First-principles data

Task: estimate the r²SCAN+rVV10 result for VPSe3 [R-3].
Answer: E_f -0.6 eV/atom

Q: What does r²SCANh give for La5Lu3Hf8O28 [R3m]?
A: The theoretical energy gap is 3.4 eV.

Task: estimate the an optimally tuned hybrid with spin-orbit coupling result for Li2Al2SeSCl4 [C2, No. 5].
Answer: theoretical energy gap 6.8 eV

Task: estimate the DFT-PBE result for NiB [Cmcm].
Answer: G-modulus 110 GPa and elastic modulus 289 GPa

Task: estimate the r²SCAN+rVV10 result for BaMnOS [Cmcm].
Answer: E_f -2.2 eV/atom

Task: estimate the r²SCANh result for K2MgH4 [I4/mmm, No. 139].
Answer: total magnetic moment per atom 0.0 μ_B/atom

Task: estimate the DFT-r2SCAN result for Pd6BePb [P4/mmm, No. 123].
Answer: V/N 15 Å3/atom

Q: What does r²SCAN+rVV10 give for Eu2Bi2Te2S3 [P-3m1]?
A: The E_f is -1.3 eV/atom.

Q: What does r²SCAN+rVV10 give for Ca3(CN2)Te2 [C2/m, No. 12]?
A: The V/N is 23 Å3/atom.

Task: estimate the DFT-r2SCAN result for LiNbO3-type ZnTiO3.
Answer: V/N 10 Å3/atom

Q: What does r²SCAN+U give for NiB2O4 [C2/c]?
A: The density is 4.46 g/cm³ and the energy relative to the most stable decomposition products is -15 meV per atom.

Q: What does DFT-r2SCAN give for LuBeGa [P63/mmc, No. 194]?
A: The V/N is 17 Å3/atom.